Crystal & System & Functional & Remark & Electronic dielectric constant in the basal plane & ε$_{∞}$,∥ \\
\hline
wurtzite-type GaN with beryllium substituted on 4.17% and zirconium on 4.17% of the cation sites & fully relaxed, single Ga$_{44}$Be$_{2}$Zr$_{2}$N$_{48}$ SQS & GGA-PBEsol & the same calculation in r2SCAN+rVV10 missed its lab check & 5.96 & 6.16 \\
wurtzite-type GaN with strontium substituted on 25% and silicon on 25% of the cation sites & fully relaxed, single Ga$_{24}$Sr$_{12}$Si$_{12}$N$_{48}$ SQS & HSE & the same calculation in r2SCAN+rVV10 missed its lab check & 5.12 & 5.15 \\